crystal  case  method  remark  core-level C 1s binding-energy shift (relative to C bonded to 2 H and 2 C in gaseous APTES) [eV]
α-cristobalite SiO2(101) with 4.9 Q³ silanols/nm²  C atom (in a molecule with no bond to the surface; bonded to 2 H and 2 C) of intact adsorbed (3-aminopropyl)triethoxysilane, coverage 0.61 per nm²  HSE06 ΔSCF on r²SCAN+rVV10 geometries  not checked against measurements  0.45